Crystal, Case, Method, Remark, Result
MoF₆ adsorbed on bare wurtzite-phase ZnO(101̄0), "coverage 0.75 per nm², intact", rev-vdW-DF2//r²SCAN+rVV10, "not checked against measurements; at best metastable, as a reacted form is lower in r2SCAN+rVV10; a bond of the surface opens", adsorption energy E_ads (negative = exothermic) -1.72 eV
HBr adsorbed on Mo(321) precovered with 7.2 Br per nm², 1.11 nm² cell, optB88-vdW//rev-vdW-DF2, the same calculation in rev-vdW-DF2 missed its lab check on clean surfaces, E_ads (negative if bound) -0.31 eV; ΔE_ads relative to the clean surface (positive = weaker adsorption) 0.29 eV
SiH2(NHtBu)2 adsorbed on bare bixbyite Y2O3(111), "coverage 0.52 per nm², intact", rev-vdW-DF2//r²SCAN+rVV10, not checked against measurements, adsorption energy E_ads (negative = exothermic) -1.94 eV
"TiI4 adsorbed on TiN(111), with a full layer of NH in the places of the next N", "coverage 1.08 per nm², intact", rev-vdW-DF2, not checked against measurements; an idealized termination, adsorption energy E_ads (negative = exothermic) -1.10 eV
nitrogen adatom on the bare monoclinic WO₃ (001) facet, coverage 0.92 per nm², ωB97M-V//r²SCAN+rVV10, "not checked against measurements; at best metastable, as a reacted form is lower in r2SCAN+rVV10", adsorption energy E_ads (negative = exothermic) -1.57 eV; E_ad referenced to 0.5 N₂ 3.43 eV
Cu(hfac)2 adsorbed on Al/Cu-terminated η2-CuAl(001) (axes b < c < a), hfac: hexafluoroacetylacetonate, optB88-vdW//rev-vdW-DF2, the same calculation in rev-vdW-DF2 missed its lab check, "E_ads (negative if bound) -5.73 eV; formation energy (reference states: Cu(s), H₂O(g), CH₄(g), HF(g), H₂(g)) 14.21 eV"
HCOOH adsorbed on Ir(111) precovered with 7.8 Cl per nm², 1.03 nm² cell, r²SCAN+rVV10//rev-vdW-DF2, the same calculation in rev-vdW-DF2 missed its lab check on clean surfaces; the search may have missed a lower arrangement of the layer, E_ads (negative if bound) -0.35 eV
Co(tmeda)Cl2 adsorbed on Co/Si-terminated CoSi(100) precovered with 2.6 N(CH3)2 per nm², "1.56 nm² cell, tmeda: tetramethylethylenediamine", r²SCAN+rVV10//rev-vdW-DF2, the same calculation in rev-vdW-DF2 missed its lab check on clean surfaces; the energy of spin polarization is rev-vdW-DF2's; an adsorbed state may be short-lived; the slab's lower magnetic state isn't used, E_ads (negative if bound) -1.71 eV; ΔE_ads relative to the clean surface (positive = weaker adsorption) 1.47 eV
"CH₃ on Si-precovered (9.8 nm⁻²), Si-terminated NbSi₂(101̄2)", 1.53 nm² cell, rev-vdW-DF2, this method missed its lab check on clean surfaces, E_ads (negative if bound) -2.79 eV; ΔE_ads relative to the clean surface (positive = weaker adsorption) -0.24 eV
Al(C₂H₅)F₂ adsorbed on the Al/Ru-terminated RuAl(110) surface, -, RPBE//rev-vdW-DF2, the same calculation in rev-vdW-DF2 missed its lab check, "E_ads (negative if bound) -0.69 eV; ΔE_form (ref. Al(s), CH₄(g), HF(g), H₂(g)) -1.63 eV"
Rh(MeCp)(chd) adsorbed on Rh(111) precovered with 7.6 CO per nm², "1.57 nm² cell, chd: 1,3-cyclohexadiene", rev-vdW-DF2, this method missed its lab check on clean surfaces, E_ads (negative if bound) -2.09 eV; ΔE_ads relative to the clean surface (positive = weaker adsorption) -0.74 eV
"acetylacetone (enol) adsorbed on fluorinated α-Al2O3(0001), with 5.1 terminal F and 5.1 bridging F per nm²", "coverage 0.73 per nm², intact", ωB97M-V//r²SCAN+rVV10, not checked against measurements; a bond of the surface opens, adsorption energy E_ads (negative = exothermic) -1.87 eV
Si₂H₆ adsorbed on the Ni/Si-terminated (111) surface of NiSi precovered with 1.3 iPr-amd per nm², "1.54 nm² cell, iPr-amd: N,N'-diisopropylacetamidinate", rev-vdW-DF2, this method missed its lab check on clean surfaces; an adsorbed state may be short-lived, E_ads (negative if bound) -0.45 eV
SiMe4 adsorbed on bare monoclinic HfO2(001), "coverage 0.95 per nm², intact", RPBE-D3//r²SCAN+rVV10, "not checked against measurements; the surface is metastable, as it has a lower form", adsorption energy E_ads (negative = exothermic) -0.50 eV
CF₄ adsorbed on the clean InP(110) surface, "coverage 0.68 per nm², intact", RPBE-D3//r²SCAN+rVV10, the same calculation in r2SCAN+rVV10 missed its lab check, adsorption energy E_ads (negative = exothermic) -0.10 eV
SiH₃CH₃ adsorbed on Si-terminated Mo₃Si(110) precovered with 8.9 Cl per nm², 1.35 nm² cell, RPBE//rev-vdW-DF2, the same calculation in rev-vdW-DF2 missed its lab check on clean surfaces, E_ads (negative if bound) 0.06 eV
Ru(CH2CHCHCH2)(PhEt) adsorbed on Ru(0001) precovered with 7.5 NH per nm², "1.59 nm² cell, PhEt: ethylbenzene", r²SCAN+rVV10//rev-vdW-DF2, "the same calculation in rev-vdW-DF2 missed its lab check on clean surfaces; an adsorbate's ring lies on the surface, and has nearly left its metal; the layer has a lower arrangement that the search missed", E_ads (negative if bound) -2.09 eV
"Al-terminated θ-CuAl₂(001) precovered with 2.2 dmap per nm², with Al(CH₃)₂Cl adsorbed", "1.83 nm² cell, dmap: 1-dimethylamino-2-propoxide", rev-vdW-DF2, this method missed its lab check on clean surfaces; the surface itself rearranges, E_ads (negative if bound) -1.34 eV
SiClI₃ adsorbed on the Co/Si-terminated CoSi₂(110) surface, -, rev-vdW-DF2, this method missed its lab check, "E_ads (negative if bound) -1.15 eV; formation energy ΔE_f with respect to gaseous HCl, SiH₄, HI and H₂ -3.90 eV"
Al(CH3)2Cl adsorbed on Al-terminated Al3Ta(110) precovered with 8.6 Cl per nm², 1.4 nm² cell, optB88-vdW//rev-vdW-DF2, the same calculation in rev-vdW-DF2 missed its lab check on clean surfaces; the surface itself rearranges; an adsorbed state may be short-lived; the layer has a lower arrangement that the search missed; may include a further rebuilding of the surface, E_ads (negative if bound) 0.68 eV; ΔE_ads relative to the clean surface (positive = weaker adsorption) 2.16 eV
RuO₄ on the GaN(0001) surface with 3/4 ML OH and 1/4 ML H₂O on the top Ga atoms, "coverage 0.95 per nm², intact", HSE06-D3//r²SCAN+rVV10, "not checked against measurements; the slab has an unscreened polarization field; the surface is metastable, as it has a lower form", adsorption energy E_ads (negative = exothermic) -0.45 eV
extra Cl atom on CoAl(110) (Al/Co termination) at a pre-existing Cl coverage of 7.7 nm⁻², 0.91 nm² cell, RPBE//rev-vdW-DF2, the same calculation in rev-vdW-DF2 missed its lab check on clean surfaces, E_ads (negative if bound) -2.46 eV; ΔE_ads relative to the clean surface (positive = weaker adsorption) 0.78 eV
"Si(OEt)4 adsorbed on a free monolayer of MoS2, with one top S in 16 missing", "coverage 0.72 per nm², intact", HSE06-D3//r²SCAN+rVV10, not checked against measurements, adsorption energy E_ads (negative = exothermic) -1.06 eV
pyridine adsorbed on bare 4H-SiC(11-20), "coverage 0.93 per nm², intact", RPBE-D3//r²SCAN+rVV10, the same calculation in r2SCAN+rVV10 missed its lab check, adsorption energy E_ads (negative = exothermic) -3.21 eV